Computed values

monoclinic zirconia, complex of interstitial O and Cl on the O site, energetically preferred configuration in each charge state by DD-r2SCAN (remark: not checked against measurements) => transition level above valence band (+1/-1) 2.45 eV, pressure coefficient of the transition level's height above the valence band (+1/-1) 15 meV/GPa, pressure coefficient of the transition level's depth below the conduction band (+1/-1) -13 meV/GPa
silanol-terminated SiO2 (α-cristobalite, (101) face) with 4.9 single ≡Si–OH sites per nm², C atom (in C4H10Ga; bonded to 2 H, C and Ga; one of 2 alike) of the adsorbed product of the step O-H* + GaEt3 → O-GaEt2* + C2H6, adsorbed at a surface density of 0.61 × 10¹⁴ per cm² by PBEsol ΔSCF on r2SCAN+rVV10 geometries (remark: not checked against measurements; the product may have lower forms) => core-level C 1s binding-energy shift (relative to C bonded to 2 H, C and Ga in gaseous GaEt3) -0.39 eV
the aqueous conversion of [Fe(NO3)2(H2O)4]⁺ (octahedral, sextet, ligand bound by 2 O) to [Fe(NO3)2(H2O)4]⁺ (dodecahedral, sextet, ligand bound by 4 O), ligand, in any protonation state: nitrate by r2SCAN-D4/SMD//B3LYP-D4 with no outer waters (remark: not checked against measurements) => standard Gibbs energy change at 25 °C -5.5 kJ/mol
alpha-Al2O3 (R-3c), Ga on Al's site next to a vacancy of Al, charge -3 by r2SCAN meta-GGA (remark: such values missed their lab check) => initial-state O 1s binding-energy shift from the perfect crystal (one atom 1.2 Å from the defect's centre) -1.10 eV, initial-state O 1s binding-energy shift from the perfect crystal (one atom 1.8 Å from the defect's centre) -1.17 eV, initial-state O 1s binding-energy shift from the perfect crystal (one atom 2.0 Å from the defect's centre) -1.20 eV, initial-state O 1s binding-energy shift from the perfect crystal (one atom 2.2 Å from the defect's centre) -1.16 eV, initial-state O 1s binding-energy shift from the perfect crystal (one atom 2.4 Å from the defect's centre) -1.18 eV, initial-state O 1s binding-energy shift from the perfect crystal (one atom 2.6 Å from the defect's centre) -1.00 eV
the gas-phase ion-pair formation e⁻ + NbEtF4 → NbF4⁻ + C2H5⁺ + e⁻ by PBE0-D3(BJ)//ωB97X-D3(BJ) (remark: not checked against measurements) => thermochemical threshold energy at 0 K 8.94 eV
NiSi2 (Fm-3m), free-standing 1.66 nm diameter [110] nanowire, 63 atoms per repeat, as Ni21Si42 by r2SCAN meta-GGA => density of states at the Fermi level 0.288 states/(eV atom)
a-InGaZnO4 at a low density of 4.75 g/cm³, O atom (bonded to 3 In and 1 Zn; 3.19 Å from the defect) at interstitial H (charge -1; as a hydroxyl; nearest metals In at 2.7 Å, In at 2.8 Å, In at 2.8 Å, Ga at 2.8 Å and Ga at 2.9 Å) by LAK on r2SCAN geometries (remark: such values missed their lab check; a learned potential made the glass; it may ionize in a larger cell; metals trap two of the electrons, and in HSE06 such forms are almost never as stable as charge +1; includes a lasting rearrangement of the glass) => quadrupole coupling C_Q of ¹⁷O 2.57 MHz
first transition state for Ta–O bond cleavage in TaO(OH)2-OTaO(OH)2 (Ta2O5 cluster model) by NH3 in water, 3 further explicit waters, etchant at 1 mol/L, a path on which the metal first binds the new group; at this point: Ta-N forms by B3LYP-D4/C-PCM => Ta-O distance (bond to the leaving group) 1.959 Å, magnitude of the imaginary frequency 133 cm-1, Ta-N distance (forming bond) 3.266 Å, angle between the forming bond and the bond to the leaving group 83 degrees